Cu (fcc) sigma-3 (112)[1-10] symmetric tilt grain boundary containing Nb, replacing Cu at the most open boundary site, coverage of one solute atom per 0.63 nm²
functional: r2SCAN meta-GGA
remark: this method missed its lab check
segregation energy from a substitutional site in bulk Cu (negative if bound): -0.31 eV